Calculated properties

Task: estimate the PBE+D3(BJ) result for a neutral Se vacancy in CuSe in P4/nmm (32-atom cell, Se-rich).
Answer: E_form 1.7 eV

Task: estimate the PET-OMAD-S (machine-learned potential) result for a neutral Si-on-Sn antisite defect (site 2 of 3) in orthorhombic SiSn in Imm2, #44 (Si-rich environment, 30 atoms per supercell).
Answer: E_form 0.2 eV

Q: What does PBE give for a neutral W-site vacancy (site 2 of 2) in orthorhombic W3MoSi8 in Pmmm, #47 (pure-element reservoirs, 24-atom supercell)?
A: The E_form is 3.1 eV.

Task: estimate the PBE result for a neutral Os vacancy in CsOs2O6 in I41/amd (36-atom cell, from the pure elements) (remark: doubtful).
Answer: E_form 3.6 eV

Task: estimate the PBEsol result for a neutral O-site vacancy (next to 1 Mg and 3 Zn) in trigonal MgZnO2 in P3m1, #156 (pure-element reservoirs, 36-atom supercell).
Answer: E_form 4.3 eV

Task: estimate the PET-OMat-S (machine-learned potential) result for a neutral Te-site vacancy (5-fold site) in tetragonal LuTe2 in P4/nmm, #129 (Te-rich environment, 24 atoms per supercell).
Answer: E_form 2.7 eV

Q: What does r2SCAN give for a neutral Li-site vacancy (2-fold site) in hexagonal Li3N in P6/mmm, #191 (N-rich environment, 32 atoms per supercell) (remark: doubtful: it includes the strain energy of another functional's geometry)?
A: The E_form is 2.1 eV.

Task: estimate the PBEsol result for neutral interstitial S in lautite (CuAsS) (pure-element reservoirs, 24-atom supercell).
Answer: E_form 1.2 eV